First-principles data

compound	system	theory	remark	result
aqueous conversion of [Ga(C5H10NO2S)(H2O)4]²⁺ (octahedral, singlet, ligand bound by 1 amine N and 1 carboxyl O) to [Ga(C5H11NO2S)(OH)(H2O)4]²⁺ (octahedral, singlet, ligand bound by 1 carboxyl O, protonated at amine N)	balanced by liquid water; ligand, in any protonation state: L-methioninate	ωB97M-V/SMD//B3LYP-D4 with no outer waters	not checked against measurements	standard Gibbs energy difference (products − reactants) at 25 °C 12.4 kJ mol⁻¹
fluorinated (-111) surface of monoclinic ZrO2 with 18.0 F atoms per nm²	reaction Zr(CH3)* + F* + CH4(g) → Zr(CH3)2* + HF(g) at a top Zr atom (originally bonded to 6 F; already out on the surface, 6.4 Å from its lattice site), reconstructed surface, 1.33 nm² cell	r2SCAN+rVV10	not checked against measurements; includes a rearrangement of the surface; the surface has many rebuilt forms, and lower ones may exist; the surface is metastable, as it has a lower form	reaction energy for uptake of the ligand 2.78 eV